Computed values

1. In_5/Ge(100)-p(2×2), clean, asymmetric dimers, most stable 3D or vertical isomer: r²SCAN+rVV10 d_min(In-In) in the cluster 2.87 angstrom, closest contact with a surface Ge atom 2.70 angstrom, sum of the Bader charges of the cluster atoms 1.45 e, Hirshfeld net spin population N↑ − N↓ of the cluster 0.3 Bohr magnetons, energy to detach the cluster from the support with its shape held frozen (positive if bound) 9.07 eV